Calculated properties

formula	symmetry	system	theory	remark	result
NH2/NH-terminated β-Si3N4(10-10) with 4.5 NH2 nm⁻² and 4.5 NH nm⁻²	-	C atom (bonded to 3 H and N; one of 8 alike) of intact adsorbed Hf(NMe2)4, 0.76 nm⁻² coverage	r²SCAN+rVV10	-	d_min(C–H) 1.09 Å; maximum C–H bond length 1.10 Å; carbon–nitrogen bond length 1.45 Å; Δz above the uppermost heavy atom of the adsorbate-free surface 3.9 Å
TiN(111) covered by 2/3 ML O + 1/3 ML OH, both on the N sites that continue the bulk lattice	-	surface O atom (bonded to 3 Ti; 0.1 Å below the adsorbate-free surface's top heavy atom) beside reacted CF2 (turned into CHF2 (with H from the slab, on O)), 1.08 nm⁻² coverage	r²SCAN+rVV10	an idealized termination; other products may be lower	d_min(O–Ti) 1.95 Å; maximum O–Ti bond length 1.98 Å
As1 Nb1	I4_1md, #109	freestanding (112) thin film (t = 1.13 nm), asymmetric slab of 10 atomic layers, ordered O adlayer of 3.2 atoms/nm² on the Nb-terminated top surface, T = 300 K, transport along [11-1]	RPBE on rescaled r²SCAN geometries	not checked against measurements; functionals differ widely on its moments	width-normalized ballistic conductance 2.57 G₀/nm; ballistic electrical conductance divided by cross-section area 0.174 ×10¹⁵ S/m²; ratio of ballistic conductance per cross-sectional area to that of the bulk 5.47; fraction of bulk conductivity at the same constant scattering time 3.04; ballistic conductance relative to the clean film along the same crystal direction 0.774
TiO2:In,F (rutile, 1 In_Ti + 1 F_O in 16 f.u.)	-	most stable configuration found, fully relaxed cell, monoclinic Cm, parent rutile axes with a ≤ b, monodomain, constant strain, T = 0 K	DFT-LDA	the same calculation in r2SCAN+rVV10 missed its lab check; functionals disagree on how polar it is; the cell is polar, so this may be a frozen ferroelectric's response; undoped rutile TiO2 comes out much too soft	mean static relative permittivity 354; εa(0) 296; static permittivity εb 296; c-axis static dielectric constant 469